Within hybrid DFT (HSE06), stannite CuZn₂GaSe₄ (temperature: 300) is found to have a lattice thermal conductivity along the c axis at 300 K (BTE, HSE06) of 9.21 W/(m·K).

InSbS4 [P2/m] (temperature: 300) was studied in HSE06+D3, where its lattice thermal conductivity along the c axis at 300 K (BTE, HSE06) equals 2.39 W/(m·K).

Within hybrid DFT (HSE06), Cu2GeTeS2 [Imm2] (temperature: 300) is found to have a lattice thermal conductivity along the c axis at 300 K (BTE, HSE06) of 3.44 W/(m·K).

ordered ZnTe₀.₅S₀.₅ [I4̄2d] (temperature: 300) was studied in hybrid DFT (HSE06), where its lattice thermal conductivity along the c axis at 300 K (BTE, HSE06) equals 13.94 W/(m·K).

Within hybrid DFT (HSE06), A-type yttrium oxide (temperature: 300) is found to have a lattice thermal conductivity along the c axis at 300 K (BTE, HSE06) of 5.03 W/(m·K). When Y2O3 (cubic, Ia-3) is measured, the thermal conductivity is 13.5 W/(m K) (single crystal, 300 K).

chalcopyrite silver aluminum sulfide (temperature: 300) was studied in HSE06+D3, where its lattice thermal conductivity along the c axis at 300 K (BTE, HSE06) equals 1.21 W/(m·K).

Within hybrid DFT (HSE06), YAlGeO5 [Pbam] (temperature: 300) is found to have a lattice thermal conductivity along the c axis at 300 K (BTE, HSE06) of 11.40 W/(m·K).

BiSc3S6 [P21/m] (temperature: 300) was studied in hybrid DFT (HSE06), where its lattice thermal conductivity along the c axis at 300 K (BTE, HSE06) equals 1.42 W/(m·K).

Within hybrid DFT (HSE06), Sc₂TiO₅ [Cmcm] (temperature: 300) is found to have a lattice thermal conductivity along the c axis at 300 K (BTE, HSE06) of 9.78 W/(m·K).

1T-hafnium diselenide [P3̄m1] (temperature: 300) was studied in HSE06+D3, where its lattice thermal conductivity along the c axis at 300 K (BTE, HSE06) equals 3.20 W/(m·K).

Within hybrid DFT (HSE06), Ba2CaWO6 [I4/m] (temperature: 300) is found to have a lattice thermal conductivity along the c axis at 300 K (BTE, HSE06) of 1.43 W/(m·K).

orthorhombic barium orthosilicate [Pnma] (temperature: 300) was studied in hybrid DFT (HSE06), where its lattice thermal conductivity along the c axis at 300 K (BTE, HSE06) equals 0.80 W/(m·K).